DFT results

monoclinic Sr₂Rh₂Sn (space group C2/c) | r2SCAN | C44 28.8 GPa | C55 31.3 GPa | C66 34.4 GPa | C15 -11.5 GPa | C25 -1.3 GPa | C35 -2.4 GPa
monoclinic Ca₂YMoO₆ (space group P2₁/c) | r²SCAN+U | C46 -4.0 GPa